Computed values

Crystal, System, Theory, Remark, Quadrupole coupling C_Q of ¹⁷O [MHz]
amorphous-phase InGaZnO4, "O atom (bonded to 2 In, 1 Ga and 1 Zn; 2.76 Å from the defect) at interstitial H (charge -1; as H on metal; nearest metals Ga at 1.6 Å, Zn at 1.7 Å, In at 2.9 Å, Zn at 3.0 Å and Zn at 3.5 Å)", HSE06 on r2SCAN geometries, "such values missed their lab check; a learned potential made the glass; usually not the lowest form at this charge; includes a lasting rearrangement of the glass; the sign means little, as η is near 1", 2.90